First-principles data

B2GP-PLYP-D3(BJ)//ωB97X-D3(BJ) predicts that e + CHClI → I + CHCl+ + 2e (dissociative ionization, gas phase) (remark: not checked against measurements) has a thermodynamic threshold energy at 0 K of 11.43 eV.